Computed values

AlSiAs [P3m1] | r2SCAN | modulus of elasticity in shear 51 GPa | modulus of elasticity 126 GPa
(NO)(BF₄) [P2₁2₁2₁] | r2SCAN+D3 | atomic volume 11.5 A^3/atom